First-principles data

In experiments on SiO2 (P3221), the band gap is 8.9 eV (α-quartz). When α-quartz SiO2 (P3221) is calculated with HSE06@PBE, the computed band gap is 7.6 eV.